Simulation summary

Q: What does OFR2 give for Sc3Rh2 (P-3m1)?
A: The electronic density of states near the Fermi level (within about 0.2 eV) is 0.741 states/eV per atom.

Task: estimate the DFT-HSE06 result for InGaAl3Sb5 (Cm).
Answer: lattice parameter along the a axis 22.92 angstrom, cell length b 4.408 angstrom, c-axis lattice parameter 6.234 angstrom, D_calc 4.790 g/cc, ⟨d_NN⟩ 2.680 angstrom and lattice parameter β (conventional cell) 105.8 degrees